r2SCAN+rVV10 run on clean 2×1 Si(001) with all top-layer sites occupied by arsenic, reaction Te (adatom) + As (top layer) → Te (top layer) + As (adatom) (incorporation of an adatom), slab model with a 2.36 nm² lateral cell (remark: not checked against measurements) finished: incorporation energy, with negative values meaning that incorporation is favored = 0.92 eV
one-shot HSE06 on r2SCAN+rVV10 orbitals and geometries run on free-standing HfO₂ slab (parent phase: monoclinic P21/c, orientation: (001), cation layers: 6), (2×1) surface supercell, unpassivated, 1 La_Hf + 1 F_O per 53 Å², dopants in the subsurface (second) cation layer (remark: the same calculation in r2SCAN+rVV10 missed its lab check; includes a lasting rearrangement of the host) finished: E_seg(La) relative to mid-slab sites (negative if the segregated site is preferred) = -0.611 eV per La
HSE06 run on hexagonal BN, O-H pair (O_N–Hᵢ), at the measured lattice, charge +1, spin 1/2, about Cs symmetry, nucleus: B with 3 N at 1.44 to 1.46 Å, 2.98 Å from the atom with the most spin, mean of 2 alike finished: ¹¹B quadrupolar coupling constant CQ = 3.64 MHz, electric field gradient asymmetry parameter = 0.13, Voronoi atomic spin population ρ = 0.003 electrons, s contribution to the site's PAW-sphere spin magnetisation = -0.001 electrons, PAW-sphere p spin population of the atom = -0.002 electrons
DD-PBE0 on HSE06 geometries run on rutile (TiO₂), Y substitutional on Ti (Y_Ti), q = 0, S = 1/2, approximately C1 symmetry finished: total spin population on the O atoms = 1.07 electrons, total spin population on the Ti atoms = -0.07 electrons, total spin population on the Y atoms = 0.00 electrons
PBEsol ΔSCF on r2SCAN geometries run on beta-Si₃N₄ (#176), P-Ti pair (P_Si–Ti_Si), charge +1, atom: N with 1 P at 1.62 Å, 1 Si at 1.75 Å and 1 Ti at 1.94 Å, 1.6 Å from the defect (remark: such values missed their lab check) finished: N 1s binding energy shift with respect to the corresponding site in the pristine bulk = 0.64 eV, N 1s core-level binding energy shift relative to the average over N sites in the perfect crystal = 0.73 eV
DD-r2SCAN run on corundum (Al₂O₃), W interstitial (Wᵢ), total magnetization (μB): 1 for q = -1, 0 for q = -2 (remark: one charge is never the lowest (negative U); such values missed their lab check) finished: E_rel (q = -1, from the q = -2 geometry) = 1.14 eV, Huang–Rhys factor on the q = -1 potential energy surface, starting from the q = -2 structure = 16, effective phonon frequency ħΩ for charge state -1 in the -1/-2 configuration coordinate diagram = 62 meV, E_rel (q = -2, from the q = -1 geometry) = 1.11 eV, Huang–Rhys factor on the q = -2 potential energy surface, starting from the q = -1 structure = 16, effective phonon frequency ħΩ for charge state -2 in the -1/-2 configuration coordinate diagram = 60 meV
HSE06 ΔSCF on r2SCAN geometries run on amorphous In-Ga-Zn oxide (In:Ga:Zn = 2:1:1), Ga atom (neighbours O at 1.80, 1.85, 1.89 and 1.93 Å; nearest metal In at 2.92 Å; 1.67 Å from the defect) at an O vacancy (charge +2; the missing O was bonded to 1 In and 2 Ga; nearest metals Ga at 1.7 Å, Ga at 2.2 Å, In at 2.3 Å, Zn at 3.1 Å and In at 3.3 Å) (remark: not checked against measurements; a learned potential made the glass; includes a lasting rearrangement of the glass; without the cell's charged background, about 0.2 eV higher per unit of positive charge) finished: Ga 2p chemical shift in binding energy, referenced to the average of all Ga sites in the defect-free film = 0.29 eV
transition-state theory on rev-vdW-DF2//r2SCAN+rVV10 run on amorphous SiO₂ with a surface concentration of 1.4 free –OH sites/nm², etch step (*O)3Si(OH) + HF(g) + NH3(g) → (*O)3SiF + H2O(g) + NH3(g) (HF replacing OH, with NH3 as the proton's relay), Si site with initial Si-O bond lengths of 1.62, 1.63, 1.65 and 1.66 Å, cleavage of the 1.62 Å bond, 1.45 nm² surface cell (remark: r2SCAN+rVV10 missed its lab check on barriers; a lower path may exist; one patch of a glass that a learned potential made; one site of one small amorphous model; the products lie above the transition state; the surface is metastable, as it has a lower form) finished: log10(k/s⁻¹) for barrier crossing from the adsorbed state at 25 °C = 1.2, log10(k/s⁻¹) for barrier crossing from the adsorbed state at 250 °C = 6.5, log10(k/s⁻¹) for barrier crossing from the adsorbed state at 600 °C = 9.4
HSE06 run on zinc-blende CdS, Ag interstitial (Agᵢ) (remark: a lower state may be missing; this method missed its lab check) finished: highest stable charge state = 1 e, lowest stable charge state = 0.00 e
RPBE on r2SCAN geometries run on TiC (#225), Ti vacancy migration, native-atom diffusion, not impurity diffusion (remark: not checked against measurements; a lower path may be missing; activation energies built on it missed their lab check) finished: migration barrier in all three dimensions = 4.56 eV
r2SCAN run on a Si vacancy near the interface of ZrO2/SiO2 on Si(001), 7.2 Å into the Si from interface 1, the upper (001) face of Si against SiO2, at a site bonded to 4 Si, Fermi level at the VBM of Si, against Si (remark: one site in one model; the defect moves or rebonds away from this site; not checked against measurements) finished: E_f (q = -1) = 4.32 eV
r2SCAN+rVV10 run on centrosymmetric orthorhombic (Pbcn) HfO₂ with Al dopants on 6.25% and Ta dopants on 6.25% of the metal sites, epitaxially strained to the (001) plane of the polar phase at 0% biaxial strain, in its own lowest-energy orientation, single Hf₂₈Al₂Ta₂O₆₄ SQS finished: effective coordination number of aluminum = 5.9, mean bond length around Al = 1.971 angstrom, effective coordination number of hafnium = 5.8, mean bond length around Hf = 2.092 angstrom, effective coordination number of tantalum = 5.8, mean bond length around Ta = 1.993 angstrom
harmonic transition-state theory on RPBE//rev-vdW-DF2 run on SiH₂Br₂_ad → SiHBr₂_ad + H_ad on TiSi₂(021) (C49 phase, Si termination, axes b > c > a) (remark: the path may rise further; only an estimate, as no saddle converged) finished: log10 of the reverse reaction rate per site in s⁻¹ at unit coverages and 300 °C = 0.9, log10 of the fraction of gas-phase collisions with the surface that lead to reaction at 300 °C = -12.1
r2SCAN with a full core hole run on amorphous In-Ga-Zn oxide (In:Ga:Zn = 2:3:1), O atom (neighbours Ga at 1.84 Å (which has 5 O), Ga at 1.86 Å (5 O), Zn at 1.94 Å (5 O)), defect-free, quenched sample 1, 1 eV broadening, energy scale calibrated to ZnO's measured peak (remark: not checked against measurements; a learned potential made the glass) finished: O K-edge XANES peak height (absolute cross section, peak 1 of 3) = 1.20 Mb, σ_peak (O K-edge, 2nd of 3 peaks) = 0.72 Mb, σ_abs at the 3rd of 3 O K-edge peaks = 0.49 Mb
RPBE run on a Ga dangling bond (backed by three N) near the interface of SiO2 on the polar faces of Al0.25Ga0.75N, 0.6 Å into the Al0.25Ga0.75N from interface 1, the metal face, (0001), of Al0.25Ga0.75N against SiO2, total charge 0, reaction: among the atoms of Ga-Cl + H2O, a step that breaks Al-Cl and forms Al-O (remark: one path at one site in one model; a more direct path may be much lower; may include a change elsewhere in the stack; not checked against measurements) finished: ETS − [E(neutral passivated site) + E(H₂O, gas)] = 1.19 eV
HISS run on an O vacancy with added H near the interface of SiO2 on relaxed Si0.25Ge0.75(001), 0.0 Å into the amorphous SiO2 from interface 1 (remark: one site in one model; the same calculation in HSE06 missed its lab check) finished: (+1/-1) charge transition level above the VBM of Si₀.₂₅Ge₀.₇₅ = 0.53 eV